| compound | symmetry | system | theory | remark | result | observed |
|---|---|---|---|---|---|---|
| Ni3Pt | Cmmm | - | DFT (r2SCAN) | - | lattice parameter a 5.130 Å; b-axis length 10.31 Å; unit-cell parameter c 3.596 Å | - |
| PtAuAg2 | P-6m2 | (11-20) surface, 4.2 Å film | MACE-MPA-0 (machine-learned potential) | - | specific surface energy 1.1 J m-2 | - |
| RhHfAs | Pnma | - | AM05 | doubtful: it includes the strain energy of another functional's geometry | formation enthalpy -1.0 eV per atom | - |
| Ca4Bi4O8IBrCl2 | Cm | - | DFT (r2SCAN) | - | formation enthalpy -2.2 eV per atom | - |
| NbZrSi2As2 | P4mm | neutral niobium monovacancy, 24 atoms/cell | MS-B86bl | - | DOS within ~0.4 eV of EF 0.321 states/eV per atom | - |
| Ag2Pd7Ca3 | C2/m | neutral palladium monovacancy (7-fold site), 36-atom simulation cell, with respect to the elemental phases | hybrid DFT (HSE06) | doubtful: it includes the strain energy of another functional's geometry | formation energy E_f 1.5 eV | - |
| Zn3CuAg2 | Cmmm | - | PET-OMat-S (machine-learned potential) | without LO-TO splitting | maximum zone-center phonon frequency (no LO-TO splitting) 188 cm⁻¹ | - |
| BiZrHfSb | P-3m1 | (11-20)-oriented surface, 6.2 Å slab | HSE12s | doubtful: it includes the strain energy of another functional's geometry | specific surface energy 1.2 J m-2 | - |
| Au2Ca3BaO4Cl2 | Pm | - | DFT-PBEsol | doubtful | electron effective mass 0.68 m0 | - |
| GaAl3AsP2Bi | Cm | - | DFT (r2SCAN) | - | direction-averaged hole mass mh (harmonic mean) 0.217 m0; G_VRH 42.05 GPa; modulus of elasticity (Hill average) 105.3 GPa; energy relative to the composition-weighted average of GaAl3P3Bi and GaAl3As3Bi in their R3m forms 2.562 meV atom⁻¹; Poisson's ratio (Voigt–Reuss–Hill average) 0.253; longitudinal sound speed in the polycrystalline material 5.395 km s⁻¹ | - |
| AuPt2Fe | R-3m | (11-20)-oriented surface, 4.1 Å slab | DFT-PBEsol | - | DOS within ~0.2 eV of EF 0.804 states/eV per atom; spin polarization ratio near the Fermi energy -49.32 %; maximum local spin moment 3.058 μ_B | - |
| KGeNO | Pca21 | (100) surface, 5.7 Å film | r2SCAN+rVV10 | - | electron affinity (EA) 1.8 eV | - |
| Pd3Co3Fe2 | P3m1 | - | DFT-PBEsol | - | lattice parameter a 2.646 Å; unit-cell parameter c 16.44 Å | - |
| Ga3AlP4 | C2221 | Zn substituting for Ga (site 1 of 2), 1 in 12 | DFT-PBEsol | doubtful | energy of substitution 0.9 eV | - |
| GaFeCrV | F-43m | substitutional lithium impurity at the gallium site, substituted fraction x = 1/8 | DFT (r2SCAN) | doubtful | lattice parameter a 5.846 Å; ⟨dNN⟩ (dopant site, 8-fold coordination) 2.484 Å; relative change in mean atomic volume 0.620 % | - |
| elemental selenium | Pm-3m | (111)-oriented surface, 12.9 Å slab | vdW-DF3-opt1 | - | specific surface energy 0.5 J m-2 | Se (P3121): mean surface energy = 0.291 J/m² (sessile drop) |